Calculated properties

formula  space group  theory  calculated smallest direct gap from G0W0 with spin-orbit coupling [eV]  calculated Eg,dir − Eg (G0W0+SOC) [eV]
HgSSeZn  R3m  G₀W₀@r²SCAN (with r²SCAN's spin-orbit coupling added)  1.21  0.00
SnTe₂ (tin ditelluride)  I4̄2d  G₀W₀@r²SCAN (with r²SCAN's spin-orbit coupling added)  0.92  0.30
SiSe2  I-42d  G₀W₀@r²SCAN (with r²SCAN's spin-orbit coupling added)  3.53  0.00
AlGaSe₂  P6̄m2  G₀W₀@r²SCAN (with r²SCAN's spin-orbit coupling added)  2.63  0.35
ClO₄PbRe  Pmn2₁  G₀W₀@r²SCAN (with r²SCAN's spin-orbit coupling added)  5.44  0.09
Ba5Sb4  Cmce  G₀W₀@r²SCAN (with r²SCAN's spin-orbit coupling added)  1.28  0.30
Ca₄Nb₂O₉  P3̄c1  G₀W₀@r²SCAN (with r²SCAN's spin-orbit coupling added)  6.27  0.00
Lu2O2Se  P-3m1  G₀W₀@r²SCAN (with r²SCAN's spin-orbit coupling added)  3.57  0.09
Ag₆Si₂O₇ (silver pyrosilicate)  P2/c  G₀W₀@r²SCAN (with r²SCAN's spin-orbit coupling added)  1.86  0.31
cubic perovskite strontium germanate  -  G₀W₀@r²SCAN (with r²SCAN's spin-orbit coupling added)  3.24  0.71
NaSH (sodium hydrosulfide)  P2₁/m  G₀W₀@r²SCAN  5.81  0.00
Ga₂Te₃ (gallium(III) telluride)  Cc  G₀W₀@r²SCAN (with r²SCAN's spin-orbit coupling added)  1.61  0.17
BiGaO₆Te  P312  G₀W₀@r²SCAN (with r²SCAN's spin-orbit coupling added)  3.68  0.03
orthorhombic LaScO3  Pnma  G₀W₀@r²SCAN (with r²SCAN's spin-orbit coupling added)  6.97  0.00
olivine-type Ca₂Se₄Si  -  G₀W₀@r²SCAN (with r²SCAN's spin-orbit coupling added)  4.38  0.00
Ga₂O₄Pb  Ama2  G₀W₀@r²SCAN (with r²SCAN's spin-orbit coupling added)  5.36  0.00
Mg₂Na₃S₆Sb  C2/m  G₀W₀@r²SCAN (with r²SCAN's spin-orbit coupling added)  2.62  0.04
AgZn2GaSe4  I-42m  G₀W₀@r²SCAN (with r²SCAN's spin-orbit coupling added)  1.91  0.00
α-zinc orthovanadate  -  G₀W₀@r²SCAN (with r²SCAN's spin-orbit coupling added)  4.77  0.06
FO₆SbTa₂  Imma  G₀W₀@r²SCAN (with r²SCAN's spin-orbit coupling added)  3.58  0.05
Ga₂Se₅  I4/m  G₀W₀@r²SCAN (with r²SCAN's spin-orbit coupling added)  2.51  0.07
defect chalcopyrite zinc indium selenide  -  G₀W₀@r²SCAN (with r²SCAN's spin-orbit coupling added)  2.09  0.00
AlGeP  P3m1  G₀W₀@r²SCAN (with r²SCAN's spin-orbit coupling added)  1.86  0.46
Ag2CdGeTe4  I-4  G₀W₀@r²SCAN (with r²SCAN's spin-orbit coupling added)  0.59  0.00
chalcopyrite lithium aluminum telluride  -  G₀W₀@r²SCAN (with r²SCAN's spin-orbit coupling added)  3.57  0.00
Ga₄GeSb₂Te  I4̄2m  G₀W₀@r²SCAN (with r²SCAN's spin-orbit coupling added)  0.61  0.00
As₄Cd₂SiSn  I4̄  G₀W₀@r²SCAN (with r²SCAN's spin-orbit coupling added)  0.75  0.00
CdIn₂Se₄ (cadmium indium selenide)  I4̄2m  G₀W₀@r²SCAN (with r²SCAN's spin-orbit coupling added)  1.82  0.00
orthorhombic bismuth metasilicate  Cmc2₁  G₀W₀@r²SCAN (with r²SCAN's spin-orbit coupling added)  4.22  0.05
Lu2Te3  Fddd  G₀W₀@r²SCAN (with r²SCAN's spin-orbit coupling added)  1.40  0.00
Ba₃Ga₃TaSi₂O₁₄ (BTGS)  P321  G₀W₀@r²SCAN (with r²SCAN's spin-orbit coupling added)  6.54  0.10
AgInTe₃Zn  Cm  G₀W₀@r²SCAN (with r²SCAN's spin-orbit coupling added)  0.92  0.00